Y2RuIn (P4/mmm)
functional: DFT (r2SCAN)
unscreened plasma energy of free electrons: 4.39 eV
least unscreened plasma energy over polarisations: 3.98 eV
lowest plasmon: 12.26 eV
sunlight absorbed by an opaque piece: 45 %
daylight through a 10 nm film: 26 %
width of hyperbolic range: 0.00 eV

AgNiCrF6 (P-31c)
functional: r²SCAN+U
electrons per atom (filled shells, F 2p): 5.7
band centre from the valence band top (filled shells, F 2p): -4.61 eV

Ba5Au2N2 (C2/m)
functional: r²SCAN+rVV10
colour CIELAB (L*): 63
colour CIELAB (a*): 3
colour CIELAB (b*): 4
colour CIELAB (C*): 5

C6H4O2NCl (P-1)
functional: r²SCAN+rVV10 shifted to the HSE06 gap
onset of direct absorption at 1 per μm: 4.22 eV
calculated onset above band gap: 0.14 eV
onset of direct absorption at 10 per μm: 4.42 eV
direct absorption at 589 nm: 0.00 per μm
efficiency of an ideal solar cell 0.5 μm thick by direct absorption: 0.0 %

CaNi2O4 (P-1)
functional: r²SCAN+U
quadrupole coupling size (Ni): 10.1 MHz
highest NQR line (Ni): 5.52 MHz

C2H6NiO6 (P21/c)
functional: hybrid DFT (HSE06)
calculated least direct gap: 6.03 eV

LaRuRhSi2 (I-4m2)
functional: DFT (r2SCAN)
mean interband ε2 from 800 to 2500 nm: 20

FeSeO4 (Pnma)
functional: r²SCAN+U
energy above hull: 76 meV/atom
density: 4.24 g/cm³

Zr3RhPt2ZnIn2 (Amm2)
functional: DFT (r2SCAN)
nearest neighbours (Rh–Zn): 2.57 Å
nearest neighbours (Pt–Zn): 2.69 Å
nearest neighbours (Rh–In): 2.70 Å
nearest neighbours (Zr–Rh): 2.78 Å
nearest neighbours (Zr–Pt): 2.80 Å

In5Sb (Cmmm)
functional: DFT (r2SCAN)
mean Bader charge (In): 0.08 e
mean Bader charge (Sb): -0.38 e

ICl3 (P-1)
functional: r²SCAN+rVV10
bulk modulus: 12 GPa

Ba8GaGe2 (C2/m)
functional: DFT (r2SCAN)
elastic constant (C11): 27.3 GPa
elastic constant (C12): 11.8 GPa
elastic constant (C13): 10.0 GPa
elastic constant (C22): 32.8 GPa
elastic constant (C23): 10.6 GPa
elastic constant (C33): 26.4 GPa